Calculations on an In atom (bonded to 6 O; 2.54 Å from the defect) at interstitial H (charge +1; as a hydroxyl; nearest metals In at 2.5 Å, In at 2.6 Å, In at 2.7 Å, In at 2.8 Å and In at 2.9 Å) in In2O3 in the amorphous phase with HSE06 on r2SCAN geometries (remark: such values missed their lab check, which had only other elements; a learned potential made the glass) yield a nuclear quadrupole interaction constant C_Q(¹¹⁵In) of 165 MHz.
With DFT-r2SCAN, we obtain for Al-site W in α-Al2O3 (spin-polarized, total moment 0 μB at charge state +3 and 1 μB at charge state +2) (remark: a lower state was found; such values missed their lab check) an emission bandwidth at 0 K for electron capture by a center of charge +3 of 0.71 eV.
Calculations on one Xe atom in amorphous SiBCN with 8% H (modelled as Si28B24N54C8H10) (at one cell's lowest site, centred 2.94 Å from the nearest atom of the undisturbed glass, closest contact Xe to H 2.95 Å, at rest) with r2SCAN+rVV10 (remark: the glass is a bond-switching model) yield a q_Bader(Xe) of 0.02 e, a maximum displacement magnitude among the glass matrix atoms of 1.49 Å and a strain energy stored in the glass of -0.03 eV.
Calculations on an O atom (neighbours In at 2.10 Å (which has 5 O), In at 2.20 Å (5 O), In at 2.24 Å (5 O), In at 2.36 Å (6 O)) in amorphous In-Ga oxide (In:Ga = 3:1) (defect-free, quenched sample 7, 1 eV broadening, energy scale calibrated to ZnO's measured peak) with r2SCAN with half a core hole (remark: not checked against measurements; a learned potential made the glass) yield a peak absorption cross section at the oxygen K edge (1st peak out of 2) of 1.45 Mb and a peak absorption cross section at the oxygen K edge (2nd peak out of 2) of 0.81 Mb.
Calculations on an O atom (bonded to 3 Ga; to 3 Ga and 1 Zn without the defect; 3.09 Å from the defect) at an O vacancy (charge +2; the missing O was bonded to 2 Ga and 1 Zn; nearest metals Zn at 2.2 Å, Ga at 2.4 Å, Ga at 2.9 Å, Zn at 3.3 Å and Ga at 3.3 Å) in amorphous Ga-Zn oxide (Ga:Zn = 5:1) with HSE06 on r2SCAN geometries (remark: such values missed their lab check; a learned potential made the glass; includes a lasting rearrangement of the glass) yield an electric quadrupole coupling constant C_Q of the O-17 nucleus of 4.44 MHz.
Calculations on O-site N next to Hf-site La in HfZrO4 [Pc, no. 7] (polar orthorhombic phase, Hf and Zr in alternate (001) planes, charge 0, on the O site with 2 Hf at 2.12 to 2.24 Å and 2 Zr at 2.15 to 2.26 Å, atom: O with 2 Zr at 2.12 to 2.25 Å, 1 Hf at 2.16 Å and 1 La at 2.44 Å, 2.4 Å from the defect) with PBEsol ΔSCF on r2SCAN geometries (remark: such values missed their lab check) yield an oxygen 1s core-electron binding energy minus its value at the same site in the defect-free lattice of -0.35 eV and an O 1s core-level binding energy shift relative to the average over O sites in the perfect crystal of -0.12 eV.
Calculations on an O atom (bonded to 1 Si at 1.62 Å and 2 In at 2.04 to 2.36 Å; 3.1 Å from the defect's centre; 0.5 Å into the amorphous InGaZnO4 from the interface) at an O vacancy with added 2 H (charge +2; 1.1 Å into the amorphous SiO2 from the interface) in a stack of simulation model 2 of a non-crystalline SiO2 layer over non-crystalline InGaZnO4 with DFT-HSE06 (remark: one small model of the interface) yield a q_IAO(O) in the ground state of -0.89 e.
Calculations on the gas-phase protolysis of Ir(cod)Cp by CH3OH to Ir(CH3O)(cod) + C5H6 (cod: 1,5-cyclooctadiene) with ωB97X-D3(BJ) yield a first reactant's reacting Ir–C bond length of 2.19 Å, a BO_Mayer(Ir–C) of the reacting bond in reactant 1 of 1.99, a Hirshfeld stockholder charge of the first reactant's iridium atom of 0.19 e, a d(H–O) of the reacting bond in the second reactant of 0.96 Å and a MBO(H–O) for the reacting bond in the second reactant of 0.98.
Calculations on the reaction O(surface) + 2 HF(g) → 2 F(surface) + H2O(g) on initially bare rutile-phase SnO2(110) with O replaced by F (2 F per O) at an areal density of 7.0 O nm⁻² (simulation cell with a 1.29 nm² cross-section parallel to the surface) with (RPA+rSE)@PBEsol//r2SCAN+rVV10 (remark: not checked against measurements; a rebuilt layer, which a real surface needn't reach; sensitive to the slab's thickness) yield an integral reaction energy at this coverage, averaged from zero coverage of -1.21 eV.
With r2SCAN on HSE06 geometries, we obtain for Zr-site Y next to Zr-site La in zircon (ZrSiO4) (charge 0, spin 1, about C1 symmetry, nucleus: Zr with 8 O at 2.05 to 2.30 Å, 2.12 Å from the atom with the most spin) (remark: the defect's images may have set the spin's place; the isotropic part is numerically unsure by about 3 MHz; the isotropic part lacks core polarization; in a test radical the isotropic part was over 25% off the all-electron value) a ⁹¹Zr Fermi contact term A_iso of 4.34 MHz.
Calculations on a Zn atom (bonded to 3 O and 1 H; to 4 O without the defect; 1.92 Å from the defect) at an O vacancy holding two H (charge 0; as two H on metals; the missing O was bonded to 1 Ga and 3 Zn; nearest metals Zn at 2.0 Å, Ga at 2.2 Å, Zn at 2.3 Å, Zn at 2.3 Å and Ga at 3.3 Å) in Ga-Zn-O in the amorphous phase (Ga:Zn at. ratio 1:2) with HSE06 on r2SCAN geometries (remark: such values missed their lab check; a learned potential made the glass) yield a ⁶⁷Zn C_Q of 38.7 MHz.
Calculations on an O atom (bonded to 1 Ga and 2 Zn; 3.37 Å from the defect) at an O vacancy holding two H (charge +2; as one H on metal and a hydroxyl; the missing O was bonded to 2 Ga and 1 Zn; nearest metals Ga at 1.7 Å, Zn at 2.0 Å, Ga at 2.9 Å, Zn at 3.0 Å and Ga at 3.3 Å) in Ga-Zn-O in the amorphous phase (Ga:Zn at. ratio 1:5) with DFT-r2SCAN (remark: such values missed their lab check; a learned potential made the glass) yield an electric quadrupole coupling constant C_Q of the O-17 nucleus of -4.66 MHz and a η_Q of 0.82.
Calculations on a C atom (bonded to 2 H, N and C; C-N 1.47 Å, C-C 1.52 Å; one of 2 alike) of intact adsorbed SiH2(NEt2)2 on bare Pnma-NiSi(010) (shortest cell edge along b) (surface coverage 0.44 nm⁻²) with RPBE ΔSCF on r2SCAN+rVV10 geometries (remark: not checked against measurements; the thin slab distorts; the surface is metastable, as it has a lower form; a charge-transfer final state, so the main line may lie higher) yield a core-level C 1s binding-energy shift (relative to C bonded to 2 H, N and C in gaseous SiH2(NEt2)2, after adding the adsorbate-free surface's work function) of -0.36 eV.
With transition-state theory with Eckart tunneling on ωB97M-V//ωB97X-D3(BJ), we obtain for the gas-phase protolysis WH2Cp2 + CH3C(O)OH → WH2(CH3C(O)O)Cp + CpH (remark: this method missed its lab check on rates) a common logarithm of the high-pressure limiting rate coefficient in cm³ molecule⁻¹ s⁻¹ at 100 °C of -35.8, a common logarithm of the high-pressure limiting rate coefficient in cm³ molecule⁻¹ s⁻¹ at 200 °C of -31.4, a common logarithm of the high-pressure limiting rate coefficient in cm³ molecule⁻¹ s⁻¹ at 300 °C of -28.5 and a common logarithm of the high-pressure limiting rate coefficient in cm³ molecule⁻¹ s⁻¹ at 400 °C of -26.5.
With r2SCAN+rVV10 with HSE06 band edges, we obtain for interstitial Cu in stibnite Sb2S3 [Pnma] (remark: a lower state may be missing; such peaks were too low in GaN) an E_em (radiative h⁺ capture, initial charge -1) of 0.72 eV.
Calculations on vacancy-mediated migration of Cu in TiSi [Pnma, no. 62] (Si-site substitution plus Si vacancy, b < c < a cell convention, element-rich limits at the elemental phases or spontaneous vacancy onset, ignoring other compounds) with DFT-r2SCAN (remark: this method missed its lab check; an upper bound; diffusion in real samples may be far faster) yield a Ti-rich activation energy for diffusion via equilibrium vacancies of 4.21 eV and a Si-rich activation energy for diffusion via equilibrium vacancies of 5.82 eV.
With rev-vdW-DF2, we obtain for the band of the symmetric N-H stretch of NH2 bonded to Si (2 modes per cell) at the reacting site before the step N-H* + Hf(NEtMe)4 → N-Hf(NEtMe)3* + HNEtMe on (NH2 + H)/Si(100)-(2×1) with one pair on every dimer and all pairs oriented alike along the row (cell covering 1.2 square nanometres) a mean harmonic wavenumber weighted by IR intensity of 3368 cm⁻¹.
Calculations on a Ga atom (bonded to 4 O at 1.83 to 1.91 Å) (the lower in coupling of 2 such) in amorphous In-Ga-Zn-O (In:Ga:Zn = 1:3:6) (pristine, quenched model 5) with LAK on r2SCAN geometries (remark: such values missed their lab check; a learned potential made the glass) yield a ⁷¹Ga quadrupolar coupling constant C_Q of 11.1 MHz.
With RPBE on r2SCAN geometries, we obtain for Ru-site Mo in Ru2Al3 [I4/mmm, no. 139] (remark: not checked against measurements) a Mo impurity formation energy, referenced to bulk Mo and bulk Ru of 1.89 eV.
Calculations on a Si atom (bonded to 3 Si at 2.37 to 2.44 Å; 3.2 Å from the defect's centre; 0.8 Å into the Si from the interface) at an O vacancy with added H (charge -1; 2.1 Å into the amorphous Si4O5N2 from the interface) in a stack of Si4O5N2-covered Si(001) with HSE06 ΔSCF (remark: atoms' shifts narrowly missed their lab check; one small model of the interface; the frozen core made Si's shifts 12% too large in test molecules) yield a Si 2p core-level shift relative to the mean binding energy inside defect-free Si of -1.36 eV.
With rev-vdW-DF2, we obtain for the band of the symmetric C-H stretch of CH3 bonded to N (4 modes per cell) at the reacting site after the step Ti(NMe2)4 → Ti(NMe2)3* + NMe2* on clean Ru(0001) (cell covering 1.0 square nanometres) (remark: not checked against measurements; the product may have lower forms) an infrared intensity per cell for polarization perpendicular to the surface of 89 km/mol.
Calculations on the etch step SF6(g) → 2 F (each on 1 Ni) + SF4 (on 1 Ni), where the SF4 is held only through its F, with no bond from its S to the surface (SF6 breaking its S-F bond) on clean NiO(100) surface (simulation cell with a 1.38 nm² cross-section parallel to the surface) with transition-state theory on r2SCAN+rVV10 (remark: not checked against measurements; a barrierless path may exist; a spin crossing wasn't calculated; a structure isn't fully relaxed; no Hubbard U) yield a log10 of the rate per empty site in s⁻¹ for gas-phase reactant at 1 Torr crossing the barrier at 25 °C of 1.1, a log10 of the rate per empty site in s⁻¹ for gas-phase reactant at 1 Torr crossing the barrier at 250 °C of 2.4, a log10 of the rate per empty site in s⁻¹ for gas-phase reactant at 1 Torr crossing the barrier at 600 °C of 3.3, a log10 of the kinetic constant in s⁻¹ for the adsorbed molecule passing over the barrier at 25 °C of 6.1, a log10 of the kinetic constant in s⁻¹ for the adsorbed molecule passing over the barrier at 250 °C of 9.5 and a log10 of the kinetic constant in s⁻¹ for the adsorbed molecule passing over the barrier at 600 °C of 11.4.
With DFT-r2SCAN, we obtain for Sn on Ga's site at the perfect screw dislocation in GaAs [F-43m] (Burgers vector 1/2⟨110⟩, line along ⟨110⟩, core structure: glide set, reconstructed with a double period, one defect per 16.0 Å of line) (remark: this method missed its lab check in Si) a defect–dislocation binding energy at E_F = E_V + 0.14 eV, positive for attraction of 0.47 eV and a defect–dislocation binding energy at E_F = E_V + 0.79 eV, positive for attraction of 0.75 eV.
With r2SCAN-D4//ωB97X-D3(BJ), we obtain for SnClF + HF → SnF2 + HCl (gas-phase protonolysis) an enthalpy change of the reaction at 298 K of 15.8 kJ mol⁻¹.